Simulation summary

According to r²SCAN, the recoil ejection of Cl from the surface of (100) germanium substrate, originally bare with buckled dimers in a p(2×2) pattern, that has taken up 6.3 × 10¹⁴ HCl/cm² (outermost Cl atom with 1 Cl-Ge bond to the surface, recoil along the outward surface normal, 1.28 nm² cell, 0 K) has a pre-recoil Cl–Ge bond distance between the kicked species and the surface of 2.14 Å and a Bader charge on the kicked Cl atom before the kick of -0.49 e.